Simulation summary

compound & space group & theory & remark & formation energy [eV/atom] \\
\hline
SnK2I6 & P21/c, no. 14 & DFT-PBEsol & - & -1.05 \\
Al2InGaP3Sb & Amm2 & SevenNet-0 (machine-learned potential) & - & -0.37 \\
Ga4Ti8CN3 & P-3m1, no. 164 & DFT-r2SCAN & - & -1.23 \\
Li8O2Br3Cl & Amm2 & DFT (LDA) & - & -1.98 \\
Sc3AsTe3 & P21/m, no. 11 & DFT-r2SCAN & - & -1.45 \\
Zn2AuPd5Ca8 & Fmm2, no. 42 & DFT-HSE06 & doubtful: it includes the strain energy of another functional's geometry & -0.65 \\
Mo2Ti3C5 & C2/m, no. 12 & PET-OMAD-S (machine-learned potential) & - & -0.61 \\
SnPt8 & I4/mmm, no. 139 & DFT-r2SCAN & - & -0.17 \\
Cu5CoTi6 & C2/m, no. 12 & DFT-PBEsol & - & -0.12 \\
PbSn2GeSeTe3 & Pm, no. 6 & PET-MAD-S 1.6 (machine-learned potential) & - & -0.30 \\
In2RhIr & Fm-3m, no. 225 & DFT-PBEsol & - & -0.24 \\
Al3Pt2La2Mg & Cm, no. 8 & DFT-PBEsol & - & -0.84 \\